- the gas-phase dissociative electron attachment e⁻ + InCpMe2 → InMe2 + Cp⁻: B2GP-PLYP-D3(BJ)//ωB97X-D3(BJ) (remark: not checked against measurements) thermochemical threshold energy at 0 K 0.86 eV
- bilayer of α-In2Se3-type Ga2S3 (fourfold side down) in AbBcA BaAcB stacking, stacking listed bottom to top, anions in uppercase: DFT-LDA (remark: not checked against measurements) calculated band gap 0.3 eV
- isolated slab with 5 metal-atom layers built from bulk ferroelectric Pca21 HfO2 in the (111) orientation, polar direction [001], 1×2 periodicity, OH⁻/H⁺ adsorbed on the positive/negative surface, 1 of each ion per 90 Å² cell: r2SCAN on r2SCAN+rVV10 geometries (remark: not checked against measurements) energy of the crystal that it was cut from relative to the bulk monoclinic (P21/c) phase 61.7 meV per cation
- five-coordinate site of GaF3(01-12), reaction Ga(Me2amd)* + 2 F* → Ga vacancy + GaF2(Me2amd)(g) (Me2amd = N,N'-dimethylacetamidinate) at a top Ga atom (originally bonded to 5 F), 2.01 nm² surface cell: RPBE//r2SCAN+rVV10 (remark: not checked against measurements) desorption energy of the etch product 2.07 eV